- wurtzite aluminium nitride, Li_{Al}–Sc_{Al} center, charge +1, spin 3/2, about Cs symmetry, nucleus: N with 3 Al at 1.91 to 1.94 Å and 1 Li at 2.11 Å, with the most spin: r2SCAN on HSE06 geometries ¹⁴N quadrupole coupling constant e²qQ/h 4.78 MHz, net spin within the atom's Voronoi cell 0.666 electrons
- c-boron nitride, C_{N}–V_{B} center, charge -1, spin 1/2, about Cs symmetry, nucleus: N with 4 B at 1.56 to 1.59 Å, 2.48 Å from the atom with the most spin, mean of 2 alike: r2SCAN on HSE06 geometries ¹⁴N quadrupole coupling constant e²qQ/h 0.06 MHz, net spin within the atom's Voronoi cell 0.033 electrons
- wurtzite gallium mononitride [P6₃mc, hexagonal], Si_{Ga}–Nᵢ center, charge +1, spin 1/2, about Cs symmetry, nucleus: N with 4 Ga at 1.92 to 1.95 Å, 2.85 Å from the atom with the most spin, mean of 2 alike: r2SCAN on HSE06 geometries ¹⁴N quadrupole coupling constant e²qQ/h -0.64 MHz, net spin within the atom's Voronoi cell 0.023 electrons